HfPd$_{2}$Te$_{6}$ in No. 164, Sn$_{\mathrm{Pd}}$, site fraction 1/8 | rVV10 | energy of substitution: 0.51 eV
Rb$_{2}$BaSn$_{2}$Se$_{4}$ in No. 12, P$_{\mathrm{Se}}$ (6-fold site), site fraction 1/12 | hybrid DFT (HSE06) (remark: doubtful: it includes the strain energy of another functional's geometry) | energy of substitution: 2.06 eV
SrAg$_{2}$S$_{2}$ in No. 70, Na$_{\mathrm{Sr}}$, site fraction 1/6 | DFT (PBEsol) | energy of substitution: 3.25 eV
WRh$_{3}$ in No. 194, Cu$_{\mathrm{W}}$, site fraction 1/6 | DFT (PBEsol) | energy of substitution: 1.41 eV
LiNbO3-type LiTaO$_{3}$, Rh$_{\mathrm{Ta}}$, site fraction 1/8 | revTPSS (remark: doubtful: it includes the strain energy of another functional's geometry) | energy of substitution: 9.14 eV
ferroelectric LiNbO$_{3}$ in No. 161, Ca$_{\mathrm{Li}}$, site fraction 1/8 | MS-PBEl (remark: doubtful: it includes the strain energy of another functional's geometry) | energy of substitution: -0.29 eV
1T-TiTe2 in P-3m1, Co substituting for Ti, 1 in 9 | rVV10 | energy of substitution: 2.08 eV
Hg$_{3}$ZnS$_{2}$Se$_{2}$ in No. 35, Cu$_{\mathrm{Zn}}$, site fraction 1/4 | r²SCAN+D3(BJ)-ATM+SOC (remark: doubtful: it includes the strain energy of another functional's geometry) | energy of substitution: 1.55 eV